DFT results

[r2SCAN with HSE06 band edges] cadmium germanium phosphide chalcopyrite, manganese-on-germanium substitution (Mn_{Ge}): transition level ε(+1/0) measured from the VBM = 0.24 eV, transition level ε(+1/0) measured down from the CBM = 1.43 eV
[HSE06] Mg3Al14O24 (Cm), vacant magnesium site (Va_{Mg}), site 2a: 0.51 0 0.76 (remark: further charges may be stable): transition level ε(+2/+1) measured from the VBM = 0.74 eV
[HSE06] Cu2ZrTe3 (C2/m), vacant tellurium site (Va_{Te}), on the 4i (0.42, 0, 0.64) site (remark: further charges may be stable): transition level ε(+2/+1) measured from the VBM = 0.02 eV, transition level ε(+2/+1) measured down from the CBM = 0.28 eV
[HSE06] Cu2MgSnSe4 (I-4), Cr on Sn's site: transition level ε(0/-1) measured from the VBM = 0.51 eV, transition level ε(0/-1) measured down from the CBM = 0.46 eV